an isolated pair of neutral Ni and Pb atoms, lowest electronic state found, head-on collision, by centre-of-mass energy by scalar-relativistic ωB97M-V (remark: not checked against measurements) -> distance of closest approach (at 1000 eV) 0.668 Å, distance of closest approach (at 3000 eV) 0.4908 Å
amorphous SiBCN with 8% H (modelled as Si28B24N54C8H10), one CH4 molecule, at one cell's lowest site, centred 3.06 Å from the nearest atom of the undisturbed glass, closest contact H to B 2.61 Å, at rest by r2SCAN+rVV10 (remark: the glass is a bond-switching model; bonds of the glass change; for the intact gas, which may also react with the glass; counted from a lower form of the glass) -> harmonic wavenumber of the guest with the glass held still (13th highest mode) 150 cm-1, harmonic wavenumber of the guest with the glass held still (14th highest mode) 140 cm-1, harmonic wavenumber of the guest with the glass held still (15th highest mode) 110 cm-1
180° domain wall parallel to (10-10) in BN (wurtzite, P6_3mc), IDB*, zigzag orientation, biaxial strain ε = -4% in the plane normal to [0001] by HSE06 on r2SCAN+rVV10 geometries (remark: not checked against measurements; small changes of the gap are unreliable) -> theoretical band gap (of a single domain, on the supercell's k-mesh) 6.31 eV, theoretical band gap (with the walls, on the supercell's k-mesh) 6.28 eV, valence band edge relative to a single domain's -0.01 eV, conduction band edge relative to a single domain's -0.04 eV
amorphous multicomponent oxide with In, Ga and Zn cations in a mole ratio of 4:2:3, In atom (bonded to 5 O at 2.05 to 2.24 Å), quenched sample no. 3, free of defects by r2SCAN (remark: such values missed their lab check, which had only other elements; a learned potential made the glass) -> quadrupole coupling C_Q of ¹¹⁵In 232 MHz, field-gradient asymmetry η 0.71
Si, iron on a lattice site, total magnetization (μB): 4 for q = 0, 5 for q = -1 by HSE06 (remark: the spin is unsure; such values missed their lab check) -> relaxation energy (charge 0, from the geometry of charge -1) 0.08 eV, Huang Rhys factor (charge 0, from the geometry of charge -1) 3.9, effective phonon energy (charge 0, along the 0/-1 configuration coordinate) 20 meV, relaxation energy (charge -1, from the geometry of charge 0) 0.09 eV, Huang Rhys factor (charge -1, from the geometry of charge 0) 4.4, effective phonon energy (charge -1, along the 0/-1 configuration coordinate) 20 meV
gaseous AlI3, name: aluminium triiodide by PBE0-D3(BJ)//ωB97X-D3(BJ) (remark: not checked against measurements) -> vertical electron affinity 0.49 eV, adiabatic electron affinity 1.85 eV, anion vertical detachment energy 2.72 eV
dissociation of InFI₂⁻ into InFI⁻ and I in the gas phase by ωB97M-V//ωB97X-D3(BJ) (remark: not checked against measurements) -> dissociation energy at 0 K 1.68 eV
tetragonal ZrSiO₄ (I4₁/amd), nitrogen-on-oxygen substitution, most stable geometry for each charge state by DD-r2SCAN (remark: not checked against measurements) -> lowest principal value of the elastic dipole (positive if it expands the crystal) (charge -1, Fermi level at the valence band top) 3.4 eV, middle principal value of the elastic dipole (positive if it expands the crystal) (charge -1, Fermi level at the valence band top) 4.5 eV, highest principal value of the elastic dipole (positive if it expands the crystal) (charge -1, Fermi level at the valence band top) 7.7 eV
clean amorphous InGaZnO₄, Ti atom (in C6H18N3Ti; bonded to 3 N, and to O of the surface) of reacted Ti(NMe2)4 (split into C6H18N3Ti (on O and Zn) and C2H6N (on Ga)), adsorption density 0.86 nm⁻² by PBEsol ΔSCF on r2SCAN+rVV10 geometries (remark: its lab check passed, but had no case like this; one small patch, and a learned potential made the glass; its calibration, in a metal, may not carry over; other products may be lower; less sure, as electrons probably drifted into a level that the hole pulls down; less sure for a transition metal in a compound) -> core-level Ti 2p3/2 binding energy (from the vacuum level of the adsorbate-free surface, calibrated to one measured line) 462.31 eV
zinc blende GeSi, antimony-on-germanium substitution, ordered host, 1×10²⁰ defects per cm³ in charge state +1, excluding free-carrier scattering by HSE06 (partly with r2SCAN force constants) + T-matrix and Boltzmann transport (remark: the same calculation in r2SCAN missed its lab check on dopants that give free carriers; the real, disordered material conducts heat much less well) -> mean phonon-defect scattering rate from the mass change alone (0.5 THz) 0.0044 ns⁻¹, mean phonon-defect scattering rate from the mass change alone (1 THz) 0.083 ns⁻¹, mean phonon-defect scattering rate from the mass change alone (1.5 THz) 0.58 ns⁻¹, mean phonon-defect scattering rate from the mass change alone (2 THz) 3.5 ns⁻¹, mean phonon-defect scattering rate from the mass change alone (3 THz) 35 ns⁻¹, mean phonon-defect scattering rate from the mass change alone (4 THz) 19 ns⁻¹
bare W(110), tetrakis(dimethylamido)hafnium adsorbed on a full inhibitor layer of ethanol (bound by EtOH → C2H5O* + ½ H2; 6.7 per nm²), less one molecule per cell,, 1.48 nm² cell by rev-vdW-DF2//r2SCAN+rVV10 (remark: not checked against measurements; its electronic state is in doubt; the reference layer relaxed to a lower form) -> molecular adsorption energy (negative if bound) -0.57 eV
gaseous RuFCl2⁻, quintet, anion of: dichlorofluororuthenium by PBE0-D3(BJ)//ωB97X-D3(BJ) -> electronic energy of the triplet relative to the quintet 0.45 eV
4H-SiC, zinc interstitial, 4H structure, charge state +2, defect density 1e20 cm^-3, orientationally averaged, electron-phonon scattering not included by PBEsol (partly with r2SCAN force constants) + T-matrix and Boltzmann transport (remark: the same calculation in r2SCAN missed its lab check on dopants that give free carriers; the defect's scattering is probably a little low) -> lattice thermal conductivity at 300 K (with only the defect's force-constant change, as if it had no mass) 271 W/(m K)
cubic Mo (Im-3m), diffusion of interstitial boron, B in 4-fold Mo coordination at the rate-determining saddle point for three-dimensional diffusion by r2SCAN -> vibrational energy ħω of B in the fixed host (lower of two modes across the path) 88 meV, vibrational energy ħω of B in the fixed host (higher of two modes across the path) 88 meV
α-cristobalite SiO₂(101) surface with a single-silanol density of 4.9 nm⁻², reaction O-WCl4* + GeH4 → O-WHCl3* + GeH3Cl (ligand swap with a co-reactant; following O-H* + WCl5 → O-WCl4* + HCl; the grafted W is bonded to one O and one OH of the surface), 1.63 nm² surface cell by transition-state theory on HSE06-D3(BJ)//r2SCAN+rVV10 (remark: not checked against measurements) -> log10 of the rate of crossing the barrier in s⁻¹ (from the gas at 1 Torr, per free site, 100 °C) -4.4, log10 of the rate of crossing the barrier in s⁻¹ (from the gas at 1 Torr, per free site, 200 °C) -2.8, log10 of the rate of crossing the barrier in s⁻¹ (from the gas at 1 Torr, per free site, 300 °C) -1.8, log10 of the rate of crossing the barrier in s⁻¹ (from the gas at 1 Torr, per free site, 400 °C) -1.0, log10 of the rate constant of crossing the barrier in s⁻¹ (from the adsorbed state, 100 °C) -0.2, log10 of the rate constant of crossing the barrier in s⁻¹ (from the adsorbed state, 200 °C) 2.5
cubic TiN (Fm-3m), (111)[-1-12] shear loading, all other σij = 0 by r2SCAN -> distance between the Ti-N neighbours that the load stretches most (at 0% shear strain) 2.116 Å, distance between the Ti-N neighbours that the load stretches most (at 1.4% shear strain) 2.128 Å, distance between the Ti-N neighbours that the load stretches most (at 3.5% shear strain) 2.148 Å, distance between the Ti-N neighbours that the load stretches most (at 7% shear strain) 2.182 Å, distance between the Ti-N neighbours that the load stretches most (at 10.5% shear strain) 2.219 Å, distance between the Ti-N neighbours that the load stretches most (at 14% shear strain) 2.257 Å
gas-phase dissociative ionization e⁻ + Zn(NMe2) → Zn + NMe2⁺ + 2 e⁻ by ωB97M-V//ωB97X-D3(BJ) (remark: not checked against measurements; a ground state's spin is unsure; the ion is taken intact, though it has a lower isomer) -> thermochemical threshold energy at 0 K 9.15 eV
gas-phase ion-pair formation e⁻ + SeMeCl → SeCl⁻ + CH3⁺ + e⁻ by ωB97M-V//ωB97X-D3(BJ) (remark: not checked against measurements) -> thermochemical threshold energy at 0 K 9.93 eV
wurtzite BeO (P6₃mc), boron-on-beryllium substitution, q = +1 by HSE06 -> distance from B to O (the 4 nearest O) 1.51 Å, stretching force constant between B and O (the 4 nearest O) 7.9 eV/Å²
disordered RuO2 layer on Ru(0001), with 3.8 OH per nm² (a model of ruthenium's native oxide) versus amorphous SiO2 with 4.1 OH per nm², initial uptake of HfCl4 after the inhibitor acetic acid (100 Pa; a full layer wherever it stays), under 10 Pa of precursor by transition-state theory on rev-vdW-DF2//r2SCAN+rVV10 (no better than guessing on published processes) (remark: this method missed its lab check on sticking probabilities; first steps on ideal surfaces, not a film's selectivity; one patch of a glass that a learned potential made; the slab has a lower form; this approach missed its lab check on selectivity; uptake on SiO2 may be too low; uptake on oxidised Ru is rough) -> log10 of the uptake rate on oxidised Ru over that on SiO2 (150 °C) 5.4
Al substituting for Co at the coincidence interface of Si-terminated CoSi2(111) with N-terminated WC-type TaN(0001), 1 solute per 0.86 nm², 7:12 surface unit cell match, twist angle 10.9°, TaN strain -2.2% and -2.2% by PBEsol (remark: not checked against measurements; an idealized interface, with no sites tried inside the TaN; a lower structure may exist; the clean interface may be only metastable) -> segregation energy from a substitutional site in bulk CoSi2 (negative if bound) (most stable site) -2.29 eV
C₂H₄NO₂⁻ binding to [Al(H₂O)₆]³⁺ in water (giving [Al(C₂H₅NO₂)(OH)(H₂O)₄]²⁺ + H₂O), ligand, in any protonation state: glycinate by DLPNO-CCSD(T)/CBS//B3LYP-D4 plus ωB97M-V/SMD solvation with no outer waters (remark: the same calculation in ωB97M-V/SMD missed its lab check; the method's mean absolute error on like measurements is 9.5 log units) -> log10 of the binding constant at 25 °C 19.3
rutile TiO₂ supercell (8 formula units) containing 1 oxygen vacancy and 1 Mg substituting for Ti, film orientation: (001), biaxial strain: -2%, space group: Cm, configuration: lowest in energy found, axes: ideal rutile with a ≤ b, conditions: single domain, 0 K, fixed strain by r2SCAN+rVV10 with PBEsol's Born charges and ε∞ (remark: this method missed its lab check; the cell is polar, so this may be a frozen ferroelectric's response; r2SCAN+rVV10 missed a lab check of how strain shifts anatase's soft mode; undoped rutile TiO2 comes out much too soft) -> polarization induced by 1 MV/cm (normal to the film, in the softer sense) 7.15 μC/cm², energy density stored at 1 MV/cm (normal to the film, in the softer sense) 3.48 J/cm³
GaAs (F-43m) with Sn on 6.25% of the Ga sites (1.4×10²¹ cm⁻³), periodic array of neutral dopants, at the undoped r2SCAN lattice, no spin-orbit coupling by HSE06 on r2SCAN geometries (remark: not checked against measurements) -> energy of the conduction valley at L relative to the band edge (undoped host) 0.414 eV, change on doping in the energy of the conduction valley at L relative to the band edge 0.011 eV
fragmentation of an isolated C₂HF molecule into CF⁻ and CH upon electron attachment, parent molecule: fluoroacetylene by CCSD(T)//ωB97X-D3(BJ) (remark: not checked against measurements) -> thermochemical threshold energy at 0 K 7.01 eV
N-for-O substitution in the near-interface region of an a-Al₂O₃/bixbyite In₂O₃(001) stack, 0.1 Å deep in bixbyite-phase In₂O₃, relative to interface 1 by HISS (remark: one site in one model; a metastable level in HSE06; includes a wider rearrangement of the stack; the same calculation in HSE06 missed its lab check) -> transition level above valence band of bixbyite In2O3 (+2/+1) 2.40 eV, transition level above valence band of bixbyite In2O3 (+1/0) 1.65 eV
HN(CH₃)₂ adsorbed on the (110) facet of Al₃Ti with Al as the terminating layer by r2SCAN+rVV10//rev-vdW-DF2 (remark: the same calculation in rev-vdW-DF2 missed its lab check) -> adsorption energy (negative if bound) -1.23 eV, formation energy (against CH4(g), NH3(g) and H2(g)) 0.88 eV
polar orthorhombic (Pca21) ZrO2 with Al on 6.25% of the cation sites and W on 3.12% of the cation sites, stress-free, one quasi-random Zr29Al2WO64 cell, single domain, axis 1 the long one and 3 along the polarization as counted from fluorite by LDA (remark: not checked against measurements) -> piezoelectric constant d33,f of a clamped film (along c) -5.57 pm/V
RuO4 (P-43n) by r2SCAN+rVV10//rev-vdW-DF2 (remark: not checked against measurements) -> harmonic free energy of formation at 200 °C (from solid Ru and O2 gas at 1 bar) -0.362 eV/atom, harmonic free energy of formation at 300 °C (from solid Ru and O2 gas at 1 bar) -0.301 eV/atom, harmonic free energy of formation at 400 °C (from solid Ru and O2 gas at 1 bar) -0.241 eV/atom
amorphous multicomponent oxide with In, Ga and Zn cations in a mole ratio of 1:3:6, Zn atom (bonded to 4 O; 3.37 Å from the defect) at an O vacancy holding one H (charge -1; as H on metal; the missing O was bonded to 1 In, 1 Ga and 1 Zn; nearest metals Ga at 2.1 Å, Zn at 2.3 Å, Zn at 3.1 Å, In at 3.4 Å and Zn at 3.5 Å) by r2SCAN (remark: such values missed their lab check; a learned potential made the glass; it may ionize in a larger cell; metals trap two of the electrons, and in HSE06 such forms are almost never as stable as charge +1) -> quadrupole coupling C_Q of ⁶⁷Zn -14.0 MHz, field-gradient asymmetry η 0.57
gas-phase dissociation Co(tmeda)⁺ → Co⁺ + tmeda, tmeda: tetramethylethylenediamine by ωB97M-V//ωB97X-D3(BJ) (remark: not checked against measurements) -> dissociation energy at 0 K 4.05 eV
initially bare bixbyite In2O3(111), after adsorbing 5.1 HBr per nm², 1.78 nm² cell by r2SCAN+rVV10 (remark: a rebuilt layer, which a real surface needn't reach; from a provisional projection) -> mean H-O ICOHP (added H bonded to 1 O) -8.94 eV, mean H-O bond order ICOBI (added H bonded to 1 O) 0.74